Calculated properties

Q: What does DFT (PBEsol) give for moganite (SiO2) (ε = +2% along [001], all other strain components zero) (remark: doubtful)?
A: The directional harmonic mean hole mass ⟨1/mh*⟩⁻¹ is 3.037 m_e.

Task: estimate the r2SCAN meta-GGA result for MoTaN2 (#164).
Answer: heat of formation -0.79 eV per atom